oxygen vacancy with incorporated nitrogen near the interface between amorphous Al2O3 and the amorphous In3GaZn2O8 beneath it, 6.7 Å into the amorphous In3GaZn2O8 from interface 2 by HISS (remark: one site in one model; a metastable level in HSE06; the glass itself may hold the carrier; includes a wider rearrangement of the stack; the same calculation in HSE06 missed its lab check) => thermodynamic transition level ε(+2/+1) relative to the valence band maximum of amorphous In3GaZn2O8 2.23 eV
oxygen vacancy with incorporated nitrogen near the interface between amorphous HfO2 and the amorphous In3GaZn2O8 beneath it, 2.9 Å into the amorphous In3GaZn2O8 from interface 1 by HSE (remark: one site in one model; a metastable level; the glass itself may hold the carrier; this method missed its lab check) => thermodynamic transition level ε(+2/+1) relative to the valence band maximum of amorphous In3GaZn2O8 1.63 eV, thermodynamic transition level ε(+1/0) relative to the valence band maximum of amorphous In3GaZn2O8 1.73 eV